Calculations on a neutral missing In atom (VIn) (site 4 of 6) in In6P5Sb [No. 156] (36-atom simulation cell, with respect to the elemental phases) with DFT (r2SCAN) yield an energy of formation of 4.37 eV.